Computed values

1. gas-phase dissociation Zr(CH2Ph)Cl3⁻ (rearranged) → ZrCl3 + CH2Ph⁻: ωB97M-V//ωB97X-D3(BJ) (remark: not checked against measurements) fragmentation energy at 0 K 3.18 eV
2. (120) twin interface in MnP-type NiSi: r2SCAN meta-GGA (remark: not checked against measurements) γ_GB 1.195 J m⁻², excess volume per unit area 0.03 angstrom
3. CH3CH(CH2)NCHCHNCH(CH3)CH3 adsorbed on Ni-terminated δ-Ni2Si(100) (axes b < a < c): rev-vdW-DF2 (remark: this method missed its lab check) formation energy (gas-phase references: CH4, NH3, H2) 6.65 eV
4. a-SiO2 (4.1 OH/nm²), MoOCl4 adsorbed on a full inhibitor layer of ethanol (bound by EtOH + OH* → C2H5O* + H2O; 3.4 per nm²), less one molecule per cell,, cell footprint 1.45 nm²: transition-state theory on ωB97M-V//r2SCAN+rVV10 (remark: not checked against measurements; one patch of a glass that a learned potential made; the slab has a lower form; with estimated vibrations) Arrhenius E_des for intact molecular desorption at 400 °C 1.07 eV, base-10 logarithm of the rate constant for desorption of the intact molecule in s⁻¹ at 250 °C 7.9, base-10 logarithm of the rate constant for desorption of the intact molecule in s⁻¹ at 400 °C 10.2, base-10 logarithm of the rate constant for desorption of the intact molecule in s⁻¹ at 550 °C 11.7
5. the aqueous oxidation of the Si-Ge bond of SiH2(GeH3)-GeH3 (a cluster model of SiGe) by H2O2, 3 further explicit waters, etchant at 1 mol/L, multistep oxidation: DLPNO-CCSD(T)/CBS//B3LYP-D4 plus ωB97M-V/SMD solvation (remark: this method missed its lab check) G_rel of the reactant complex (RC) at 25 °C, with the infinitely separated reactants set to zero 34.3 kJ/mol, Gibbs free energy of the intermediate (adduct) relative to the separated reactants at 25 °C 121.4 kJ/mol, relative Gibbs energy of TS2 at 25 °C (forming Ge–O, breaking Si–Ge and O–O, transferring H, separated reactants = 0) 132.1 kJ/mol, Gibbs free energy change from the separated reactants to the product complex at 25 °C -394.2 kJ/mol
6. gas-phase dissociative ionization e⁻ + GaH2Et → GaHEt + H⁺ + 2 e⁻: B2GP-PLYP-D3(BJ)//ωB97X-D3(BJ) (remark: not checked against measurements) thermodynamic threshold (T = 0 K) 16.91 eV
7. the gas-phase oxidative addition PtCl2(CO) + SiH4 → PtH(SiH3)Cl2(CO): transition-state theory with Eckart tunneling on r2SCAN-D4//ωB97X-D3(BJ) (remark: the same calculation in ωB97M-V missed its lab check on rates; in ωB97M-V at 300 °C it's limited by collisions, so only an upper bound; part of the path wasn't followed, so the barrier may be higher; overstated, as the saddle lies below the reactants; may be far slower at low pressure) decadic logarithm of the reaction rate constant in cm³ per molecule per second at 100 °C in the high-pressure limit -9.4, decadic logarithm of the reaction rate constant in cm³ per molecule per second at 200 °C in the high-pressure limit -9.3, decadic logarithm of the reaction rate constant in cm³ per molecule per second at 300 °C in the high-pressure limit -9.3, decadic logarithm of the reaction rate constant in cm³ per molecule per second at 400 °C in the high-pressure limit -9.3
8. Si(100)-2×1 with the dangling bond of every dimer atom saturated by one H, etch step (*Si)2(*SiH)Si(OH) + HF(g) → (*Si)(*SiH)SiF(OH) + *SiH (HF breaking the Si-Si back bond), computational cell spanning 1.18 nm² in the surface plane: transition-state theory on HSE06-D3(BJ)//r2SCAN+rVV10 with a ωB97M-V cluster correction (remark: r2SCAN+rVV10 missed its lab check on barriers; a lower path may exist) log10 of the forward rate per vacant site (s⁻¹) from the gas at a reactant partial pressure of 1 Torr and 25 °C -21.1, log10 of the forward rate per vacant site (s⁻¹) from the gas at a reactant partial pressure of 1 Torr and 250 °C -11.0, log10 of the forward rate per vacant site (s⁻¹) from the gas at a reactant partial pressure of 1 Torr and 600 °C -5.5, log10 of the rate constant in s⁻¹ for reaction from the adsorbed state at 25 °C -18.8, log10 of the rate constant in s⁻¹ for reaction from the adsorbed state at 250 °C -5.5, log10 of the rate constant in s⁻¹ for reaction from the adsorbed state at 600 °C 1.6